{"formula": "zircon-type LuVO4", "xc": "PBE+U", "formation energy [eV/atom]": -3.13}
{"formula": "ThCr2Si2-type LaPd2As2", "xc": "vdW-DF-cx", "formation energy [eV/atom]": -0.93}